Calculated properties

compound  system  method  remark  result
CF on O-precovered Ru(0001) (quarter monolayer, hcp hollows, 2×2 periodicity)  0.99 intact molecules per nm²  r2SCAN+rVV10  at best metastable, as a reacted form is lower in r2SCAN+rVV10  deformation energy of the surface 0.27 eV; deformation energy of the adsorbate 0.04 eV; interaction energy of the deformed adsorbate and surface -5.28 eV; nonlocal dispersion term of the adsorption energy -0.20 eV; zero-point energy change on adsorption 0.10 eV; highest harmonic wavenumber of the adsorbate 1183 cm-1
AlEt3 adsorbed on Si(111), with one H on each top Si atom  0.87 intact molecules per nm²  r2SCAN+rVV10  -  deformation energy of the surface 0.01 eV; deformation energy of the adsorbate 0.04 eV; interaction energy of the deformed adsorbate and surface -0.60 eV; nonlocal dispersion term of the adsorption energy -0.39 eV
WCl5 on clean Co(0001)  1.19 intact molecules per nm²  r2SCAN+rVV10  -  deformation energy of the surface 0.27 eV; deformation energy of the adsorbate 2.38 eV; interaction energy of the deformed adsorbate and surface -6.83 eV; nonlocal dispersion term of the adsorption energy -0.92 eV; zero-point energy change on adsorption 0.01 eV; highest harmonic wavenumber of the adsorbate 344 cm-1
CH3Cl on clean Cu(111)  1.14 intact molecules per nm²  r2SCAN+rVV10  -  deformation energy of the surface 0.03 eV; deformation energy of the adsorbate 0.00 eV; interaction energy of the deformed adsorbate and surface -0.47 eV; nonlocal dispersion term of the adsorption energy -0.23 eV; zero-point energy change on adsorption 0.02 eV; highest harmonic wavenumber of the adsorbate 3168 cm-1
benzene adsorbed on bare Rh(111)  1.01 intact molecules per nm²  r2SCAN+rVV10  -  deformation energy of the surface 0.39 eV; deformation energy of the adsorbate 0.96 eV; interaction energy of the deformed adsorbate and surface -4.15 eV; nonlocal dispersion term of the adsorption energy -0.71 eV
atomic H adsorbed on hydroxylated monoclinic ZrO2(001), with 7.5 bridging OH per nm²  coverage 0.93 per nm²  r2SCAN+rVV10  -  deformation energy of the surface 1.32 eV; interaction energy of the deformed adsorbate and surface -2.19 eV; nonlocal dispersion term of the adsorption energy -0.07 eV; zero-point energy change on adsorption 0.30 eV; highest harmonic wavenumber of the adsorbate 3718 cm-1
AlMe2Cl adsorbed on GaN(0001), with H on three in four of the top Ga atoms  0.95 intact molecules per nm²  r2SCAN+rVV10  the slab has an unscreened polarization field; a bond of the surface opens  deformation energy of the surface 1.03 eV; deformation energy of the adsorbate 1.45 eV; interaction energy of the deformed adsorbate and surface -4.42 eV; nonlocal dispersion term of the adsorption energy -0.46 eV
Hf(NEtMe)4 adsorbed on β-Si3N4(0001) with 6.0 OH and 6.0 NH per nm²  0.67 intact molecules per nm²  r2SCAN+rVV10  the surface is metastable, as it has a lower form; at best metastable, as a reacted form is lower in r2SCAN+rVV10  deformation energy of the surface 0.42 eV; deformation energy of the adsorbate 0.20 eV; interaction energy of the deformed adsorbate and surface -1.66 eV; nonlocal dispersion term of the adsorption energy -0.68 eV
TMSCl adsorbed on the clean Ti(0001) surface  0.84 intact molecules per nm²  r2SCAN+rVV10  the slab's magnetism is unchecked; the slab's magnetism is probably much exaggerated; at best metastable, as a reacted form is lower in r2SCAN+rVV10  deformation energy of the surface 0.10 eV; deformation energy of the adsorbate 0.10 eV; interaction energy of the deformed adsorbate and surface -0.73 eV; nonlocal dispersion term of the adsorption energy -0.37 eV
O2 adsorbed on bare monoclinic HfO2(001)  coverage 0.95 per nm², intact  r2SCAN+rVV10  the surface is metastable, as it has a lower form  deformation energy of the surface 1.85 eV; deformation energy of the adsorbate 1.22 eV; interaction energy of the deformed adsorbate and surface -3.39 eV; nonlocal dispersion term of the adsorption energy -0.20 eV; zero-point energy change on adsorption 0.08 eV; highest harmonic wavenumber of the adsorbate 941 cm-1
Mo(CO)6 on the 2×1 reconstructed Ge(100) surface terminated by one Cl per dimer atom  0.78 intact molecules per nm²  r2SCAN+rVV10  -  deformation energy of the surface 0.15 eV; deformation energy of the adsorbate 0.00 eV; interaction energy of the deformed adsorbate and surface -0.64 eV; nonlocal dispersion term of the adsorption energy -0.49 eV
HfCp2Me2 adsorbed on bare α-MoO3(010)  coverage 0.77 per nm², intact  r2SCAN+rVV10  partly dissociated, with a bond stretched by over 18%; the gap nearly closes, so it's sensitive to the cell and method; at best metastable, as a reacted form is lower in r2SCAN+rVV10  deformation energy of the surface 3.07 eV; deformation energy of the adsorbate 1.66 eV; interaction energy of the deformed adsorbate and surface -6.22 eV; nonlocal dispersion term of the adsorption energy -0.69 eV
3-hexyne adsorbed on W(110), with half a layer of O in threefold hollows (2×1)  0.88 intact molecules per nm²  r2SCAN+rVV10  a bond of the surface opens  deformation energy of the surface 0.61 eV; deformation energy of the adsorbate 3.82 eV; interaction energy of the deformed adsorbate and surface -8.33 eV; nonlocal dispersion term of the adsorption energy -0.73 eV
NH3 on clean Pd(111)  0.95 intact molecules per nm²  r2SCAN+rVV10  -  deformation energy of the surface 0.02 eV; deformation energy of the adsorbate 0.01 eV; interaction energy of the deformed adsorbate and surface -1.13 eV; nonlocal dispersion term of the adsorption energy -0.18 eV; zero-point energy change on adsorption 0.10 eV; highest harmonic wavenumber of the adsorbate 3564 cm-1
EtCOOH adsorbed on α-cristobalite SiO2(101) with 2.4 OSiMe3 and 2.4 OH per nm²  0.61 intact molecules per nm²  r2SCAN+rVV10  distant slab atoms move, so it may depend on the cell's size; one of several forms of this termination; at best metastable, as a reacted form is lower in r2SCAN+rVV10  deformation energy of the surface 0.22 eV; deformation energy of the adsorbate 0.04 eV; interaction energy of the deformed adsorbate and surface -1.12 eV; nonlocal dispersion term of the adsorption energy -0.35 eV
Mo(CO)6 adsorbed on bare TiN(100)  coverage 0.86 per nm², intact  r2SCAN+rVV10  -  deformation energy of the surface 0.93 eV; deformation energy of the adsorbate 1.93 eV; interaction energy of the deformed adsorbate and surface -4.51 eV; nonlocal dispersion term of the adsorption energy -0.74 eV
TMSCl adsorbed on the clean Mo(110) surface  0.89 intact molecules per nm²  r2SCAN+rVV10  at best metastable, as a reacted form is lower in r2SCAN+rVV10  deformation energy of the surface 0.05 eV; deformation energy of the adsorbate 0.06 eV; interaction energy of the deformed adsorbate and surface -0.91 eV; nonlocal dispersion term of the adsorption energy -0.44 eV
benzene adsorbed on a free monolayer of MoS2  0.72 intact molecules per nm²  r2SCAN+rVV10  -  deformation energy of the surface 0.00 eV; deformation energy of the adsorbate 0.00 eV; interaction energy of the deformed adsorbate and surface -0.50 eV; nonlocal dispersion term of the adsorption energy -0.34 eV
SiMe3(NMe2) adsorbed on Ir(111), with a quarter layer of O in fcc hollows (2×2)  0.98 intact molecules per nm²  r2SCAN+rVV10  at best metastable, as a reacted form is lower in r2SCAN+rVV10  deformation energy of the surface 0.03 eV; deformation energy of the adsorbate 0.43 eV; interaction energy of the deformed adsorbate and surface -1.82 eV; nonlocal dispersion term of the adsorption energy -0.64 eV
Ga(NMe2)3 adsorbed on hydroxylated wurtzite ZnO(0001), with 5.6 bridging OH per nm²  0.92 intact molecules per nm²  r2SCAN+rVV10  the slab has an unscreened polarization field; a bond of the surface opens  deformation energy of the surface 1.88 eV; deformation energy of the adsorbate 1.99 eV; interaction energy of the deformed adsorbate and surface -7.57 eV; nonlocal dispersion term of the adsorption energy -0.83 eV
Si(OEt)4 adsorbed on bare RuAl(110)  1.00 intact molecules per nm²  r2SCAN+rVV10  at best metastable, as a reacted form is lower in r2SCAN+rVV10  deformation energy of the surface 0.21 eV; deformation energy of the adsorbate 4.83 eV; interaction energy of the deformed adsorbate and surface -7.03 eV; nonlocal dispersion term of the adsorption energy -1.13 eV
ClF adsorbed on hydroxylated α-Al2O3(0001), with 15.3 bridging OH per nm²  coverage 0.73 per nm², intact  r2SCAN+rVV10  -  deformation energy of the surface 0.14 eV; deformation energy of the adsorbate 0.12 eV; interaction energy of the deformed adsorbate and surface -1.23 eV; nonlocal dispersion term of the adsorption energy -0.14 eV; zero-point energy change on adsorption 0.03 eV; highest harmonic wavenumber of the adsorbate 594 cm-1
clean MgO(100) with adsorbed B2H6  0.71 intact molecules per nm²  r2SCAN+rVV10  at best metastable, as a reacted form is lower in r2SCAN+rVV10  deformation energy of the surface 0.01 eV; deformation energy of the adsorbate 0.01 eV; interaction energy of the deformed adsorbate and surface -0.35 eV; nonlocal dispersion term of the adsorption energy -0.17 eV
O3 adsorbed at the hydroxylated (001) surface of anatase TiO2, with a terminal OH density of 4.7 nm⁻²  0.78 intact molecules per nm²  r2SCAN+rVV10  the real surface's reconstruction is left out  deformation energy of the surface 0.14 eV; deformation energy of the adsorbate 0.02 eV; interaction energy of the deformed adsorbate and surface -0.57 eV; nonlocal dispersion term of the adsorption energy -0.19 eV; zero-point energy change on adsorption 0.05 eV; highest harmonic wavenumber of the adsorbate 1209 cm-1